Computed values

ZrSn3C4 [P-43m], +1.5% uniaxial strain parallel to [001] by DFT-PBEsol -> calculated band gap 1.6 eV
SiGe [P3m1] by hybrid DFT (HSE06) -> calculated band gap 1.1 eV; vs experiment: Si0.5Ge0.5 (alloy, amorphous): optical gap 1.43 eV (film, hydrogenated a-Si,Ge:H, about 50 at.% Ge, magnetron sputtered, Tauc plot)